First-principles data

Formula	Case	Functional	Bond length P-C (the shortest at the defect) [Å]	Net spin moment [μB]
4H-carborundum	P–vacancy defect pair (P_{Si}–Va_{Si}), 4H structure, net charge -2, near-Cs geometry, strictly C1	DFT (r2SCAN)	1.694	1